DFT results

Crystal; Space group; Functional; Result
RbZrP2Se7; C2; r2SCAN+rVV10; "⟨V_Bader⟩(Rb) 30.7 Å^3; ⟨V_Bader⟩(Zr) 14.4 Å^3; ⟨V_Bader⟩(P) 15.4 Å^3; ⟨V_Bader⟩(Se) 34.1 Å^3"
triclinic BiMnO₅P; P1̄; r2SCAN+U; "⟨V_Bader⟩(Bi) 19.6 Å^3; ⟨V_Bader⟩(Mn) 10.3 Å^3; ⟨V_Bader⟩(P) 2.8 Å^3; ⟨V_Bader⟩(O) 14.5 Å^3"
tetragonal BaMg₂Y; P4/mmm; r2SCAN; "⟨V_Bader⟩(Ba) 34.9 Å^3; ⟨V_Bader⟩(Y) 26.6 Å^3; ⟨V_Bader⟩(Mg) 36.9 Å^3"
triclinic C₁₅H₁₉ClN₂OS; P1̄; r2SCAN+rVV10; "⟨V_Bader⟩(C) 8.9 Å^3; ⟨V_Bader⟩(H) 6.3 Å^3; ⟨V_Bader⟩(O) 18.8 Å^3; ⟨V_Bader⟩(N) 11.7 Å^3; ⟨V_Bader⟩(S) 30.4 Å^3; ⟨V_Bader⟩(Cl) 31.9 Å^3"
orthorhombic AgAl₄Ba₃; Pmmn; r2SCAN; "⟨V_Bader⟩(Ba) 32.0 Å^3; ⟨V_Bader⟩(Ag) 30.5 Å^3; ⟨V_Bader⟩(Al) 32.4 Å^3"
tetragonal MgMn₆O₁₂Si; I4₁/acd; r2SCAN+U; "⟨V_Bader⟩(Mg) 5.1 Å^3; ⟨V_Bader⟩(Mn) 8.1 Å^3; ⟨V_Bader⟩(Si) 2.7 Å^3; ⟨V_Bader⟩(O) 12.5 Å^3"
monoclinic CsHIKO; P2₁/m; r2SCAN+rVV10; "⟨V_Bader⟩(Cs) 40.1 Å^3; ⟨V_Bader⟩(K) 21.4 Å^3; ⟨V_Bader⟩(O) 20.9 Å^3; ⟨V_Bader⟩(H) 4.1 Å^3; ⟨V_Bader⟩(I) 58.1 Å^3"
tetragonal F₅Pu; I4/m; r2SCAN+rVV10; "⟨V_Bader⟩(Pu) 14.6 Å^3; ⟨V_Bader⟩(F) 14.7 Å^3"
trigonal CoLaO₆Se; P312; r2SCAN+U; "⟨V_Bader⟩(La) 18.9 Å^3; ⟨V_Bader⟩(Co) 7.2 Å^3; ⟨V_Bader⟩(Se) 6.3 Å^3; ⟨V_Bader⟩(O) 12.7 Å^3"
triclinic C₁₂H₁₆Cl₅N₂Sb; P1̄; r2SCAN+rVV10; "⟨V_Bader⟩(N) 13.3 Å^3; ⟨V_Bader⟩(H) 5.8 Å^3; ⟨V_Bader⟩(Sb) 19.5 Å^3; ⟨V_Bader⟩(C) 10.2 Å^3; ⟨V_Bader⟩(Cl) 33.1 Å^3"
tetragonal AgRh₃Sn₄Sr₂; P4̄m2; r2SCAN; "⟨V_Bader⟩(Sr) 19.3 Å^3; ⟨V_Bader⟩(Rh) 24.7 Å^3; ⟨V_Bader⟩(Ag) 22.2 Å^3; ⟨V_Bader⟩(Sn) 23.7 Å^3"
orthorhombic Fe₁₄GaIr; Cmmm; r2SCAN; "⟨V_Bader⟩(Fe) 11.6 Å^3; ⟨V_Bader⟩(Ir) 18.5 Å^3; ⟨V_Bader⟩(Ga) 12.9 Å^3"
La6MgZn; I4/mmm; r2SCAN; "⟨V_Bader⟩(La) 35.3 Å^3; ⟨V_Bader⟩(Mg) 26.6 Å^3; ⟨V_Bader⟩(Zn) 31.9 Å^3"
rhombohedral AuCa₂Pd₃; R3̄m; r2SCAN; "⟨V_Bader⟩(Ca) 13.8 Å^3; ⟨V_Bader⟩(Pd) 21.6 Å^3; ⟨V_Bader⟩(Au) 23.8 Å^3"
Ba4SnP; C2/c; r2SCAN; "⟨V_Bader⟩(Ba) 41.1 Å^3; ⟨V_Bader⟩(Sn) 73.3 Å^3; ⟨V_Bader⟩(P) 46.4 Å^3"
orthorhombic Mg₂Ni₅Si₄; Fmmm; r2SCAN; "⟨V_Bader⟩(Mg) 6.0 Å^3; ⟨V_Bader⟩(Ni) 15.2 Å^3; ⟨V_Bader⟩(Si) 15.4 Å^3"